First-principles data

According to r2SCAN, the calcium copper phosphide CaCu4P2 in Cmmm has a reflectivity R(λ = 589 nm) of 50.24 %, a n at 589 nm of 2.564, an extinction coefficient at 589 nm of 2.812, a n at 193 nm of 1.693 and an extinction coefficient at 193 nm of 1.758. According to r2SCAN, ZrTaNi2Au2Al2 in P3m1 has a reflectivity R(λ = 589 nm) of 47.94 %, a n at 589 nm of 4.191, an extinction coefficient at 589 nm of 2.292, a n at 193 nm of 1.772 and an extinction coefficient at 193 nm of 2.168. At the G0W0+BSE level, the gallium bromide GaBr2 in C2/m (pressurized to 6 GPa) shows a reflectivity R(λ = 589 nm) of 15.02 % and a n at 589 nm of 2.265. At the r2SCAN level, the lanthanum platinum silicide LaPt4Si in Cmmm shows a reflectivity R(λ = 589 nm) of 59.93 %, a n at 589 nm of 2.629, an extinction coefficient at 589 nm of 3.616, a n at 193 nm of 1.710 and an extinction coefficient at 193 nm of 1.653. At the PBEsol level, the cadmium tungsten niobium nitride Cd2WNbN4 in P-6m2 (pressurized to 5 GPa) shows a reflectivity R(λ = 589 nm) of 34.41 %, a n at 589 nm of 3.418, an extinction coefficient at 589 nm of 1.151, a n at 193 nm of 2.460 and an extinction coefficient at 193 nm of 2.487. According to PBEsol, the nickel tin antimonide Ni2SnSb in P-6m2 (ε_biax = +1.5% in the (11-20) plane) has a reflectivity R(λ = 589 nm) of 54.92 %, a n at 589 nm of 2.519, an extinction coefficient at 589 nm of 3.157, a n at 193 nm of 1.131 and an extinction coefficient at 193 nm of 2.153. At the PBEsol level, the palladium telluride PdTe5 in C2/m (ε_biax = +2% in the (001) plane) (remark: doubtful: it relaxed to a cell whose proportions differ from the given one's by over 8%) shows a reflectivity R(λ = 589 nm) of 79.33 %, a n at 589 nm of 1.898, an extinction coefficient at 589 nm of 5.323, a n at 193 nm of 1.586 and an extinction coefficient at 193 nm of 1.596. At the PBEsol level, RhCo3Ag3Pt in P-4m2 shows a reflectivity R(λ = 589 nm) of 69.93 %, a n at 589 nm of 2.101, an extinction coefficient at 589 nm of 4.282, a n at 193 nm of 1.145 and an extinction coefficient at 193 nm of 1.515. At the PBEsol level, the copper niobium oxide CuNbO3 in P21/c (ε_biax = +1.6% in the (100) plane) (remark: doubtful: two programs disagree under PBEsol) shows a reflectivity R(λ = 589 nm) of 35.83 % and an extinction coefficient at 589 nm of 1.502. At the PBEsol level, the indium oxide In2O3 in P63mc (pressurized to 12 GPa) shows a reflectivity R(λ = 589 nm) of 20.49 %, a n at 589 nm of 2.469, an extinction coefficient at 589 nm of 0.622, a n at 193 nm of 2.112 and an extinction coefficient at 193 nm of 0.778. Measurements on In2O3 (cubic, Tl2O3 type, Ia-3) at ambient pressure find a refractive index of 2.08 (at 589.3 nm). At the PBEsol level, Hg3CdS2Se2 in Cmm2 (on the lattice of Hg3ZnS2Se2) shows a reflectivity R(λ = 589 nm) of 30.65 %, a n at 589 nm of 3.246, an extinction coefficient at 589 nm of 0.833, a n at 193 nm of 2.183 and an extinction coefficient at 193 nm of 1.612. According to r2SCAN, intermetallic Zr2Ta2NbCo in C2/m has a reflectivity R(λ = 589 nm) of 65.20 %, a n at 589 nm of 3.335, an extinction coefficient at 589 nm of 4.420, a n at 193 nm of 1.397 and an extinction coefficient at 193 nm of 2.476.